Simulation summary

triclinic Ga$_{2}$In$_{6}$PNAs$_{6}$ (P1, No. 1)
functional: PBEsol
mixing enthalpy with respect to Cm In$_{3}$GaNAs$_{3}$ and Cm In$_{3}$GaPAs$_{3}$: 6.354 meV atom⁻¹